[DFT-r2SCAN] W2BC2 in No. 44 (remark: doubtful: the cell and its end members may not have kept one structure): energy of mixing from W2B3 and W2C3 in the Imm2 structure = 97.75 meV/atom